product complex of the gas-phase abstraction SiH(N(CH3)2)3 + O → SiH(N(CH2)(CH3))(N(CH3)2)2 + OH, spin triplet / ωB97X-D3(BJ) / entropy at 298 K and 1 bar relative to the separated reactants -104.6 J/(mol K) / total Hirshfeld charge on the first reactant's atoms 0.19 e / net spin population on the first reactant's atoms 1.01
a single Si adatom on Nb(110) / transition-state theory on r2SCAN+rVV10 (remark: this method missed its lab check on barriers) / rate per path of hopping in the easiest direction (25 °C) 7100 s⁻¹ / rate per path of hopping in the easiest direction (100 °C) 420000 s⁻¹ / rate per path of hopping in the easiest direction (250 °C) 4.5e+07 s⁻¹ / rate per path of hopping in the easiest direction (400 °C) 6e+08 s⁻¹
the reaction CH3C(O)CHCHCHCH* → CH2C(O)CHCHCHCH* + H* on Pt(111) / harmonic transition-state theory on r2SCAN+rVV10//rev-vdW-DF2 (remark: the same calculation in rev-vdW-DF2 missed its lab check on barriers) / log10 of the forward rate constant in s⁻¹ (200 °C) 4.8 / log10 of the forward rate constant in s⁻¹ (300 °C) 6.1 / log10 of the forward rate constant in s⁻¹ (400 °C) 7.0 / log10 of the backward rate constant in s⁻¹ (300 °C, per site at unit coverages) 4.1
gaseous Co(C2Me2)(CO)2(NO), name: (2-butyne)dicarbonyl(nitrosyl)cobalt / binary-encounter-Bethe (BEB) theory on Hartree-Fock orbitals with an ωB97M-V threshold (remark: not checked against measurements; its ionization threshold is unsure; spin-contaminated) / total electron-impact ionization cross section at 8 eV 0.0774 Å² / total electron-impact ionization cross section at 10 eV 0.533 Å² / total electron-impact ionization cross section at 12 eV 1.08 Å² / total electron-impact ionization cross section at 15 eV 2.15 Å² / total electron-impact ionization cross section at 20 eV 4.86 Å² / total electron-impact ionization cross section at 30 eV 10.7 Å²
clean aluminum (111) surface, ordered monolayer of the amine C12H27N (R-NH2 → RNH2*, R = dodecyl) / rev-vdW-DF2 (remark: not checked against measurements; a thicker slab binds a little more weakly; a small difference, which magnifies errors) / reaction energy per added molecule (on going from 3.63 to 4.15 per nm², negative if favourable) -0.8 eV / reaction energy per added molecule (on going from 4.15 to 4.84 per nm², negative if favourable) -1.3 eV
non-crystalline In–Ga–Zn oxide with [In]:[Ga]:[Zn] = 1:1:2, O atom (neighbours Ga at 1.96 Å (which has 5 O), Zn at 2.08 Å (5 O), In at 2.15 Å (6 O), In at 2.18 Å (5 O)), defect-free, melt-quenched sample 7 / r2SCAN ΔSCF (remark: not checked against measurements; a learned potential made the glass) / core-level O 1s binding-energy shift (relative to its element's mean in the defect-free film) -0.36 eV
cleavage of SiHCl3* into SiHCl2* and Cl* on CsCl-structured RuSi(110) with Ru/Si termination and 7.2 preadsorbed Cl per nm², slab area 0.97 × 10⁻¹⁴ cm² per cell / optB88-vdW//rev-vdW-DF2 (remark: the same calculation in rev-vdW-DF2 missed its lab check on clean surfaces' barriers; the surface itself rearranges; the layer rearranges into a higher form than its reference, and a lower one may exist; DFT didn't follow the whole path) / activation barrier from the adsorbed reactant 1.70 eV / energy of the transition state relative to the gas-phase reactant 1.18 eV
hafnium(IV) oxide (Pca21, no. 29), Al-Si pair (Al_Hf–Si_Hf), q = -1, point group C1 / HSE06 at r2SCAN's lattice / mean distance from Si to 4 O neighbours (for the defect's Si) 1.656 Å
wolfram (Im-3m, no. 229), Ir substituting for W at a ⟨100⟩ edge dislocation, b = ⟨100⟩, ξ ∥ ⟨011⟩, (011) glide plane, defect repeated periodically every 8.9 Å along the line / RPBE on PBEsol geometries (remark: the same calculation in r2SCAN missed its lab check) / binding energy to the dislocation (positive if they attract) 1.89 eV
Ir diffusion along the Rh(111)/Ti-terminated TiN(111) coincidence interface, surface cell ratio 16:13, misorientation 13.9°, ε1 = -0.4% and ε2 = -0.4% in TiN / DFT-PBEsol (remark: the same calculation in r2SCAN missed its lab check; an idealized interface; metastable, as the host can rebuild around the defect) / segregation energy from its most stable site in bulk Rh (negative if bound) -0.04 eV
the transition state of the gas-phase ligand exchange InH2Cl + SiH4 → InH3 + SiH3Cl, singlet path / ωB97X-D3(BJ) / In-Cl distance (breaking bond) 2.53 Å / In-Cl Mayer bond order (breaking bond) 0.45 / Si-H distance (breaking bond) 1.70 Å / Si-H Mayer bond order (breaking bond) 0.51 / In-H distance (forming bond) 1.86 Å / In-H Mayer bond order (forming bond) 0.42
N on Si's site with added H near the interface of SiO2 on Si(001) (model 2), 0.8 Å into the amorphous SiO2 from interface 1 / hybrid DFT (HSE06) (remark: one site in one model; includes a wider rearrangement of the stack; its rebonding leaves an atom further out short of a bond; its depth differs with its charge; not checked against measurements) / binding energy (positive if bound) relative to a free H atom (charge +1 before and after) 2.16 eV / binding energy (positive if bound) relative to a free H atom (Fermi level at the VBM of Si) 3.33 eV / binding energy (positive if bound) relative to a free H atom (Fermi level at mid-gap of Si) 3.89 eV
TiCl4 adsorbed on the CH3-precovered Al-terminated Al3Ti(110) surface (7.1 CH3/nm²), slab area 1.4 × 10⁻¹⁴ cm² per cell / RPBE//rev-vdW-DF2 (remark: the layer has a lower arrangement that the search missed; the layer is metastable; a rough estimate, and no saddle) / energy to press the molecule through the layer, relative to the gas 2.64 eV
ZnF2(110), ligand transfer F* + AlCl(CH3)2 → CH3* + AlFCl(CH3), which hands CH3 to a top Zn atom (originally bonded to 5 F; already with 1 CH3 in place of as many F), periodic surface cell, 1.65 nm² in area / HSE06-D3(BJ)//r2SCAN+rVV10 (remark: r2SCAN+rVV10 missed its lab check on barriers; a higher saddle may lie on the way; a lower path may exist; other bonds change too; the barrier may be largely the molecule's release from another site; the ligand ends on another atom) / overall barrier (largest rise from any state to a later one, desorption included) 2.38 eV
H-covered Si(001)-2×1, with one P atom just under the site, reaction GeH4(g) + H* → GeH3* + H2(g) (exchange with a surface group; the molecule's Ge atom gives one of its own H atoms to the leaving group, and takes the surface's) at a surface Si atom, 2.36 nm² cell / transition-state theory on HSE06-D3(BJ)//r2SCAN+rVV10 (remark: not checked against measurements; its electronic state is in doubt) / log10 of the rate of crossing the barrier in s⁻¹ (from the gas at 1 Torr, per free site, 400 °C) -9.0 / log10 of the rate of crossing the barrier in s⁻¹ (from the gas at 1 Torr, per free site, 600 °C) -5.7 / log10 of the rate of crossing the barrier in s⁻¹ (from the gas at 1 Torr, per free site, 800 °C) -3.6 / log10 of the rate of crossing the barrier in s⁻¹ (from the gas at 1 Torr, per free site, 1000 °C) -2.1 / log10 of the rate constant of crossing the barrier in s⁻¹ (from the adsorbed state, 400 °C) -1.8 / log10 of the rate constant of crossing the barrier in s⁻¹ (from the adsorbed state, 600 °C) 1.8
non-crystalline In–Ga–Zn oxide with [In]:[Ga]:[Zn] = 2:3:1, Ga atom (bonded to 5 O; 3.39 Å from the defect) at an O vacancy with one H 3.9 Å away (charge -1; as H on metal; the missing O was bonded to 1 In, 2 Ga and 1 Zn; the metals nearest to the vacant site are Zn at 1.5 Å, Ga at 1.8 Å, Ga at 2.1 Å, Zn at 2.6 Å and In at 3.6 Å) / DFT (r2SCAN) (remark: not checked against measurements; a learned potential made the glass; metals trap two of the electrons, and in HSE06 such forms are almost never as stable as charge +1; without the cell's charged background, about 0.2 eV higher per unit of positive charge; with the core hole its sign may differ) / initial-state Ga 1s binding-energy shift (relative to its element's mean in the defect-free film) 0.30 eV / initial-state Ga 1s binding-energy shift (relative to the same atom without the defect) 0.38 eV
aluminium nitride, O-Y pair (O_N–Y_Al), charge +1, atom: N with 3 Al at 1.87 to 1.88 Å and 1 Y at 2.19 Å, 2.2 Å from the defect / DFT (r2SCAN) / Bader charge of N (ground state) -2.28 e / change in the Bader charge of N (from the perfect crystal) 0.12 e
splitting of surface-bound TaF5 into adsorbed TaF4 and one fluorine adatom on the aluminum-terminated (110) face of Al3Ta precovered with 2.9 iodine atoms per square nanometer, slab area 1.4 × 10⁻¹⁴ cm² per cell / optB88-vdW//rev-vdW-DF2 (remark: the same calculation in rev-vdW-DF2 missed its lab check on clean surfaces' barriers) / reverse activation barrier from the separately adsorbed products 0.19 eV / energy of the transition state relative to the gas-phase reactant -2.15 eV / energy of the transition state less that on the clean surface, both relative to the gas 0.07 eV
substitutional Nb at the Ta site 3.3 Å below the Si-terminated TaSi2(10-12) surface / rev-vdW-DF2 / height of Nb above the clean surface's top atoms -3.30 Å / displacement of Nb from the lattice site 0.00 Å / distance from Nb to the nearest Si 2.60 Å / distance from Nb to the nearest Ta 3.22 Å / Bader charge of Nb 0.79 e / largest displacement of a host atom 0.01 Å
zinc-blende SiGe, Fe substituting for Si, ordered alloy, lowest-energy configuration for each charge state / DFT (r2SCAN) (remark: one charge would lose its carrier to a band; not checked against measurements) / transition level above valence band (-1/-2) 0.87 eV / pressure coefficient of the transition level's height above the valence band (-1/-2) 0 meV/GPa / pressure coefficient of the transition level's depth below the conduction band (-1/-2) -17 meV/GPa
perovskite KTaO3, (111) film at +2% biaxial strain, space group Cm / HSE06 on r2SCAN+rVV10 geometries (remark: not checked against measurements) / computed band gap 3.5 eV
grain boundary diffusion of Al in bcc Mo along the Σ5(310)[001] symmetric tilt boundary / DFT (r2SCAN) (remark: this method missed its lab check) / migration barrier of the Al interstitial or interstitialcy (along [001]) 1.09 eV / migration barrier of the Al interstitial or interstitialcy (along [1-30]) 1.09 eV
F-covered Ge(111), reaction H(g) + F* → HF(g) (abstraction by a radical) at a surface Ge atom, 1.25 nm² cell / rev-vdW-DF2//r2SCAN+rVV10 (remark: not checked against measurements) / adsorption energy before reaction (negative if bound) -0.03 eV / reaction energy (from the separated reactants to the separated products) -1.55 eV / reaction energy (from the separated reactants to the adsorbed products, before desorption) -1.94 eV / desorption energy of the gaseous product 0.39 eV
substitutional fluorine impurity (F_O) in an amorphous oxide of Ga and Zn in the atomic ratio 1:5, averaged over 5 sites with 4 Zn around the substituted O / hybrid DFT (HSE06) (remark: a learned potential made the glass; not checked against measurements; some of its traps are shallow in r2SCAN, and may ionise in a larger cell) / transition level below conduction band (+1/-1) -0.30 eV
an adatom of Au on free-standing monolayer MoSi2N4 / hybrid DFT (HSE06) (remark: such values missed their lab check) / transition level above valence band (0/-1) 1.49 eV / transition level below conduction band (0/-1) 0.79 eV / transition level relative to the vacuum level (0/-1) -4.30 eV
free-standing SnO2 in the rutile structure (P42/mnm, (110) slab, thickness = 2 cation layers), clean surface / r2SCAN on r2SCAN+rVV10 geometries (remark: not checked against measurements) / surface energy (mean of both faces) 1.2 J/m2 / energy relative to the bulk rutile (P42/mnm) phase 793.5 meV per cation / magnitude of the difference between its faces' vacuum levels 0.00 eV
dititanium nitride (P42/mnm, no. 136), Ir dissolved, chemical-potential range limited by precipitation of the pure elements or by vacancies forming spontaneously, without other compounds as competing phases / RPBE on r2SCAN geometries (remark: not checked against measurements; a lower, disordered structure isn't counted; this route is in doubt) / equilibrium activation energy of diffusion as an interstitial, from its most stable site (Ti-rich) 2.12 eV / equilibrium activation energy of diffusion as an interstitial, from its most stable site (N-rich) 3.90 eV
unfunctionalized RuO2(110), ordered monolayer of the phosphonic acid C4H11O3P (R-PO(OH)2 → RPO3H* + H*, R = butyl, H* on a surface anion), Γ = 2.55 molecules nm⁻², 1/cell / r2SCAN+rVV10 on rev-vdW-DF2 geometries (remark: not checked against measurements; r2SCAN+rVV10's magnetism here may be an artefact; without spin, though the layer may be magnetic) / reaction energy per molecule (from the uncoated surface and the gas, negative if favourable) -4.15 eV
amorphous indium zinc oxide with an atomic In:Zn ratio of 5:1, O atom (bonded to 4 In; 3.99 Å from the defect) at interstitial H (charge +1; as a hydroxyl; nearest metals In at 2.6 Å, In at 2.7 Å, In at 2.7 Å, In at 2.8 Å and In at 2.8 Å) / LAK on r2SCAN geometries (remark: such values missed their lab check; a learned potential made the glass) / quadrupole coupling C_Q of ¹⁷O 4.23 MHz
Ru2Al3 (I4/mmm), free-standing 1.43 nm thick (001) film, 10 atomic layers, both faces Al-terminated and cut 1.26 Å above the next Ru layer, 300 K, current along [110] / DFT (r2SCAN) (remark: not checked against measurements) / ballistic conductance per width 8.99 G₀/nm / ballistic conductance per cross-sectional area 0.488 ×10¹⁵ S/m² / ratio to the bulk's ballistic conductance per area 0.950 / ratio to the bulk's conductivity (at the same constant relaxation time) 1.10
amorphous In-Ga oxide (In:Ga = 1:5), O atom (bonded to 1 In and 2 Ga; 3.31 Å from the defect) at interstitial H (charge +1; as a hydroxyl; nearest metals Ga at 2.5 Å, Ga at 2.6 Å, In at 2.8 Å, Ga at 2.8 Å and Ga at 2.8 Å) / HSE06 on r2SCAN geometries (remark: such values missed their lab check; a learned potential made the glass; includes a lasting rearrangement of the glass) / quadrupole coupling C_Q of ¹⁷O 5.99 MHz
hexagonal lanthanum sesquioxide (P-3m1, no. 164), Ge-O pair (Ge_La–O_i), charge +2, spin 1/2, about C1 symmetry, nucleus: La with 7 O at 2.31 to 2.72 Å, 3.64 Å from the atom with the most spin / r2SCAN on HSE06 geometries (remark: the isotropic part lacks core polarization) / isotropic ¹³⁹La hyperfine coupling a 14.7 MHz / axial ¹³⁹La hyperfine coupling b (A∥ = a + 2b) 9.25 MHz